DFT results

crystal, symmetry, functional, calculated band gap [eV]
NbTlO2Cl2, "Amm2, orthorhombic", r2SCAN+rVV10, 2.34